h-BN, N_B, at the measured lattice, charge +2, atom: B with 3 N at 1.41 to 1.52 Å, 2.5 Å from the defect | r²SCAN | Bader charge of B (ground state) 2.22 e | change in the Bader charge of B (from the perfect crystal) 0.00 e
hydroxylated m-HfO2(001) at a bridging OH coverage of 7.6 nm⁻², B atom (in B2H6; bonded to 4 H) of reacted B2H6 (rearranged), coverage 0.95 per nm² | r2SCAN on r2SCAN+rVV10 geometries (remark: other products may be lower) | Bader charge of B (ground state) 1.80 e | Bader charge of B (with the core hole, counting its charge) -0.01 e | adsorbate's gain of Bader electrons with the core hole (which overstates the charge transfer) 0.18
sinoite (Si2N2O), B_Si–C_N center, charge 0, atom: B with 1 O at 1.51 Å, 2 N at 1.56 to 1.57 Å and 1 C at 1.62 Å, part of the defect | r²SCAN | Bader charge of B (ground state) 2.24 e
Ni2Si (Pnma, orthorhombic), bound B–vacancy pair, with the vacancy on the Ni site,, the lowest of the inequivalent Ni sites, B next to 8 Ni, one Si atom moved from its own site to a site of Ni | r²SCAN | Bader charge of B -0.15 e | Bader volume of B 7.8 Å³